First-principles data

Ba2NiP2 (I4/mmm); SCAN+rVV10; spin polarisation of the electronic states near the Fermi level: -71.22 %; maximum spin magnetic moment on a single atom: 1.033 μ_B